Computed values

orthorhombic SiSr2 | r2SCAN+rVV10 | crystallographic density Dx: 3.42 g/cm³ | energy above the lowest-energy combination of other phases: -37 meV per atom | cohesion energy: 3.38 eV per atom
MoTc2Zr (Fm-3m, #225) | PBEsol | crystallographic density Dx: 10.07 g/cm³ | density of states at the Fermi level: 0.39 per eV per atom
BBeTi (P63/mmc, #194), spin-paired calculation | r2SCAN | cell volume per atom: 9.7 Å3/atom
Ba2O8Si2Ti (P4bm, #100) | HSE06 | calculated energy band gap: 5.85 eV
AcO4Sb (I41/a, #88) | r2SCAN | electron effective mass: 0.41 mₑ
scheelite-type BiNaO8W2 (I-4, #82) | r2SCAN | ε∞: 4.46 | lowest Γ-point optical vibrational wavenumber: 63 1/cm | maximum zone-center phonon frequency with LO-TO splitting: 917 1/cm | mean polar phonon frequency: 77 1/cm
Ag2CsPS4 (C2, #5) | r2SCAN+rVV10 | pressure derivative of the average refractive index (dn/dP): 99.35 10⁻³ per GPa | max. stress optical coefficient (SOC): 116.41 per TPa | highest AO figure of merit for longitudinal acoustic waves: 816 10⁻¹⁵ s³/kg | Brillouin figure (n⁷p²/ρv)_max: 2967.8 10⁻⁹ m² s/kg
La2O2Te (I4/mmm), temperature: 300 | r2SCAN | max. principal κL (300 K, BTE, r2SCAN): 9.61 W/(m·K) | lowest directional κL at 300 K (r2SCAN, phonon BTE): 3.96 W/(m·K) | κph anisotropy ratio (max/min, 300 K, r2SCAN-BTE): 2.43 | κL (avg., isotopically pure, 300 K, r2SCAN-BTE): 7.86 W/(m·K) | mean phonon Γ/ω at 300 K (r2SCAN BTE): 1.6 % | coherence fraction κC/(κP + κC) at 300 K from r2SCAN BTE calculations: 1 %
Al3Dy2La10Sn (P4/mmm, #123) | r2SCAN (remark: 4f moments left out) | magnetic moment per atom: 0.00 μB/atom
NaCl-type SeSr | optB86b-vdW | magnetic moment per atom: 0.00 μB/atom
LiSrSb (P-6m2) | LDA | crystallographic density Dx: 4.49 g/cm³
chalcopyrite MgP2Si | r2SCAN | formation energy per atom: -0.53 eV per atom
Al2OsRu (Fm-3m, #225) | r2SCAN | minimum plasma energy over polarizations: 8.28 eV | solar absorption efficiency of a flat surface: 27 % | Q_LSP (−ε′/ε″) at 633 nm: 3.57 | reflectivity at 633 nm: 84 % | daylight transmittance at a film thickness of 10 nm: 73 % | reflectance contrast between polarisations at 633 nm: 0 points
BiK5O4W (P21, #4) | r2SCAN | magnetic moment per atom: 0.00 μB/atom
Bi2Te3 (R-3m, #166) | PBE+D3 | calculated energy band gap: 0.27 eV; vs measured: band gap 0.15 eV (tellurobismuthite)
F6SiSr (Fm-3m, #225) | r2SCAN (remark: without LO-TO splitting) | highest-frequency Γ mode without LO–TO splitting: 714 1/cm
ZnO2 (Pa-3) | r2SCAN | formation energy per atom: -0.89 eV per atom; vs measured: formation enthalpy -300 kJ/mol
H6InK2Rh (Fm-3m, #225), temperature: 300, doping: 20 | a constant relaxation time in r2SCAN with spin-orbit coupling | n-type Seebeck coefficient S (CRTA, n = 10²⁰ cm⁻³, T = 300 K): -240 μV/K | CRTA Seebeck coefficient α at a p-type carrier density of 10²⁰ cm⁻³ and 300 K: 48 μV/K
HgLi2Sn (Fm-3m, #225) | r2SCAN+rVV10 (remark: metallic, and in good metals electrons carry most of the heat) | Debye-averaged speed of sound: 1.35 km s⁻¹ | maximum sound velocity over all directions: 3.55 km s⁻¹ | min. single-crystal sound speed (all directions): 0.55 km s⁻¹ | characteristic acoustic impedance of the polycrystalline material: 21.8 MRayl | minimum lattice thermal conductivity at 300 K (Cahill model): 0.44 W/(m·K)
C4N4PtZn (Cccm, #66) | r2SCAN | cell volume per atom: 18.1 Å3/atom
WC-type BRu | r2SCAN | crystallographic density Dx: 9.24 g/cm³ | energy above the lowest-energy combination of other phases: -58 meV per atom | cohesion energy: 6.60 eV per atom | density of states at the Fermi level: 0.25 per eV per atom
AsCd (Pbca, #61) | r2SCAN+D4 | crystallographic density Dx: 6.59 g/cm³ | energy above the lowest-energy combination of other phases: 2 meV per atom; vs measured: density 6.63 g/cm³ (orthorhombic)
alpha-B2O3 (P3121, #152) | r2SCAN | 4-phonon to total scattering rate ratio for heat-carrying modes (phonon BTE, r2SCAN, 300 K): 13 %
SbTe2 (P-3m1) | r2SCAN | transport spin polarisation Pt (negative for minority spin): 0.0 % | minimum directional plasma frequency: 7.05 eV | max. eigenvalue of the ωp tensor: 8.30 eV | product of bulk resistivity and electron mean free path: 9.6 10⁻¹⁶ Ω m² | resistivity–mean free path product along the most favorable axis: 8.2 10⁻¹⁶ Ω m² | product of bulk resistivity and mean free path along the least favourable axis: 10.5 10⁻¹⁶ Ω m²
BeCl4K2 (I-42m, #121) | HSE06 | calculated energy band gap: 6.84 eV
Tc5Si3 (Pbam) | r2SCAN (remark: the magnetic order is undecided) | magnetic moment per atom: 0.00 μB/atom
Ba2CaO6Se (Fm-3m, #225) | r2SCAN with independent particles and G0W0's gap, at long wavelengths | long-wavelength birefringence in the independent-particle approximation: 0.000 | n(0) (IPA): 1.88
KO3Pd2 (R-3m, #166) | r2SCAN with independent particles and r2SCAN's gap | IPA optical dielectric constant: 6.38
KPd2Se3 (R-3m) | optB86b-vdW | formation energy per atom: -0.59 eV per atom
BeH2Rh2 (I4/mmm, #139), element: H | PBEsol, harmonic | single-axis r.m.s. vibration amplitude of hydrogen at 298 K calculated with the PBEsol functional: 0.190 Å
AgNaSb (P4/nmm, #129) | PBEsol | electron-phonon resistivity at 300 K: 23.9 micro-ohm cm
Ba3CaP2Cl2 (Cm) | r2SCAN+rVV10 | cell volume per atom: 32.3 Å3/atom